[DFT (r2SCAN)] Rb2Ag2ZrSe4 (space group C222), 2 GPa: E_onset (α = 10 μm⁻¹) = 2.857 eV, R(589 nm) = 20.88 %, optical constant n at 589 nm = 2.683, extinction coefficient at 589 nm = 0.000, optical constant n at 193 nm = 1.860, extinction coefficient at 193 nm = 1.106